First-principles data

Compound  System  Method  Remark  Result
amorphous In-Ga oxide (In:Ga = 1:2)  O atom (bonded to 1 In and 2 Ga; 2.38 Å from the defect) at an O vacancy (charge +2; the missing O was bonded to 3 Ga; nearest metals Ga at 1.9 Å, Ga at 2.1 Å, Ga at 2.4 Å, Ga at 3.1 Å and In at 3.3 Å)  LAK on r²SCAN geometries  such values missed their lab check; a learned potential made the glass  ¹⁷O QCC (C_Q) 3.79 MHz
amorphous multicomponent oxide with In, Ga and Zn cations in a mole ratio of 1:4:1  O atom (bonded to 1 In, 1 Ga and 1 Zn; 3.15 Å from the defect) at interstitial H (charge -1; as H on metal; nearest metals Ga at 1.6 Å, Zn at 2.7 Å, Ga at 3.1 Å, Ga at 3.2 Å and Zn at 3.3 Å)  DFT (r2SCAN)  such values missed their lab check; a learned potential made the glass; usually not the lowest form at this charge  ¹⁷O QCC (C_Q) 4.73 MHz; EFG asymmetry parameter η 0.80
a-In-Zn-O (cation ratio In:Zn = 5:1)  O atom (bonded to 3 In and 1 Zn at 2.00 to 2.23 Å), quenched sample no. 3, free of defects  LAK on r²SCAN geometries  such values missed their lab check; a learned potential made the glass  ¹⁷O QCC (C_Q) -2.86 MHz
amorphous multicomponent oxide with In, Ga and Zn cations in a mole ratio of 3:1:1  O atom (bonded to 2 In and 1 Ga; 3.40 Å from the defect) at an O vacancy (charge +2; the missing O was bonded to 3 In; nearest metals In at 2.4 Å, In at 2.5 Å, In at 3.0 Å, Zn at 3.1 Å and In at 3.2 Å)  LAK on r²SCAN geometries  such values missed their lab check; a learned potential made the glass  ¹⁷O QCC (C_Q) 5.19 MHz
amorphous multicomponent oxide with In, Ga and Zn cations in a mole ratio of 2:3:1  O atom (bonded to 1 In and 2 Ga; 2.98 Å from the defect) at an O vacancy (charge 0; the missing O was bonded to 2 In and 2 Ga; nearest metals In at 1.9 Å, Ga at 1.9 Å, Ga at 2.4 Å, In at 2.4 Å and In at 3.6 Å)  HSE06 on r²SCAN geometries  such values missed their lab check; a learned potential made the glass  ¹⁷O QCC (C_Q) 5.81 MHz
amorphous multicomponent oxide with In, Ga and Zn cations in a mole ratio of 3:2:1  O atom (of a hydroxyl; neighbours Zn at 2.00 Å (which has 4 O), In at 2.26 Å (5 O), In at 2.34 Å (6 O); H at 0.980 Å; 0.98 Å from the defect) at interstitial H (charge -1; as a hydroxyl; nearest metals In at 2.4 Å, Zn at 2.4 Å, In at 2.5 Å, Ga at 2.6 Å and In at 3.1 Å)  HSE06 on r²SCAN geometries  such values missed their lab check; a learned potential made the glass; metals trap two of the electrons, and in HSE06 such forms are almost never as stable as charge +1  ¹⁷O QCC (C_Q) -4.80 MHz; EFG asymmetry parameter η 0.62
amorphous multicomponent oxide with In, Ga and Zn cations in a mole ratio of 2:1:2  O atom (bonded to 1 In, 1 Ga and 2 Zn; 3.70 Å from the defect) at an O vacancy with one H 2.9 Å away (charge -1; as H on metal; the missing O was bonded to 2 Ga and 1 Zn; the metals nearest to the vacant site are In at 2.1 Å, In at 2.1 Å, Zn at 2.2 Å, Zn at 3.3 Å and Ga at 3.4 Å)  DFT (r2SCAN)  such values missed their lab check; a learned potential made the glass; it may ionize in a larger cell; metals trap two of the electrons, and in HSE06 such forms are almost never as stable as charge +1; includes a lasting rearrangement of the glass  ¹⁷O QCC (C_Q) -2.14 MHz; EFG asymmetry parameter η 0.34
amorphous In-Ga oxide (In:Ga = 2:1)  O atom (bonded to 1 In and 2 Ga; 2.86 Å from the defect) at an O vacancy holding one H (charge +1; as H on metal; the missing O was bonded to 2 In and 1 Ga; nearest metals Ga at 1.9 Å, In at 2.1 Å, In at 2.7 Å, In at 3.3 Å and In at 3.5 Å)  LAK on r²SCAN geometries  such values missed their lab check; a learned potential made the glass  ¹⁷O QCC (C_Q) 4.61 MHz
a-In-Ga-O (cation ratio In:Ga = 1:1)  O atom (bonded to 3 In at 2.01 to 2.22 Å), quenched sample no. 7, free of defects  LAK on r²SCAN geometries  such values missed their lab check; a learned potential made the glass  ¹⁷O QCC (C_Q) 3.79 MHz
a-Ga-Zn-O (cation ratio Ga:Zn = 1:2)  O atom (bonded to 4 Zn; 3.16 Å from the defect) at an O vacancy holding two H (charge +2; as one H on metal and a hydroxyl; the missing O was bonded to 4 Zn; nearest metals Zn at 1.8 Å, Zn at 1.9 Å, Zn at 2.1 Å, Zn at 2.4 Å and Zn at 3.4 Å)  LAK on r²SCAN geometries  such values missed their lab check; a learned potential made the glass; the sign means little, as η is near 1  ¹⁷O QCC (C_Q) 2.05 MHz
amorphous In-Ga oxide (In:Ga = 1:5)  O atom (bonded to 2 In and 2 Ga; 3.34 Å from the defect) at an O vacancy holding one H (charge +1; as H on metal; the missing O was bonded to 3 Ga; nearest metals Ga at 1.7 Å, Ga at 2.1 Å, Ga at 2.2 Å, Ga at 3.4 Å and Ga at 3.6 Å)  LAK on r²SCAN geometries  such values missed their lab check; a learned potential made the glass; the structure isn't a minimum in HSE06  ¹⁷O QCC (C_Q) -2.27 MHz
non-crystalline In2O3  O atom (bonded to 4 In at 2.06 to 2.35 Å), quenched sample no. 6, free of defects  LAK on r²SCAN geometries  such values missed their lab check; a learned potential made the glass  ¹⁷O QCC (C_Q) 2.00 MHz
non-crystalline InGaZnO4  O atom (bonded to 1 In, 1 Ga and 2 Zn; 3.98 Å from the defect) at an O vacancy with one H 2.3 Å away (charge -1; as H on metal; the missing O was bonded to 3 In and 1 Ga; the metals nearest to the vacant site are In at 1.9 Å, In at 1.9 Å, Ga at 2.1 Å, In at 2.6 Å and Ga at 3.6 Å)  DFT (r2SCAN)  such values missed their lab check; a learned potential made the glass; it may ionize in a larger cell; metals trap two of the electrons, and in HSE06 such forms are almost never as stable as charge +1  ¹⁷O QCC (C_Q) 2.22 MHz; EFG asymmetry parameter η 0.60
a-Ga-Zn-O (cation ratio Ga:Zn = 2:1)  O atom (bonded to 2 Ga and 1 Zn; 3.67 Å from the defect) at an O vacancy holding two H (charge +2; as one H on metal and a hydroxyl; the missing O was bonded to 2 Ga and 1 Zn; nearest metals Ga at 1.8 Å, Ga at 1.9 Å, Zn at 3.2 Å, Ga at 3.4 Å and Ga at 3.5 Å)  DFT (r2SCAN)  such values missed their lab check; a learned potential made the glass  ¹⁷O QCC (C_Q) 5.33 MHz; EFG asymmetry parameter η 0.44
a-In-Zn-O (cation ratio In:Zn = 1:3)  O atom (bonded to 2 In and 2 Zn; 1.93 Å from the defect) at interstitial H (charge -1; as a hydroxyl; nearest metals Zn at 2.5 Å, Zn at 2.6 Å, Zn at 2.7 Å, Zn at 2.7 Å and Zn at 2.8 Å)  LAK on r²SCAN geometries  such values missed their lab check; a learned potential made the glass; it may ionize in a larger cell; metals trap two of the electrons, and in HSE06 such forms are almost never as stable as charge +1; includes a lasting rearrangement of the glass  ¹⁷O QCC (C_Q) 2.92 MHz
amorphous multicomponent oxide with In, Ga and Zn cations in a mole ratio of 2:1:3  O atom (bonded to 2 In and 1 Zn; 3.60 Å from the defect) at interstitial H (charge +1; as a hydroxyl; nearest metals In at 2.5 Å, In at 2.7 Å, In at 2.8 Å, Zn at 2.9 Å and Zn at 3.1 Å)  HSE06 on r²SCAN geometries  such values missed their lab check; a learned potential made the glass  ¹⁷O QCC (C_Q) 4.75 MHz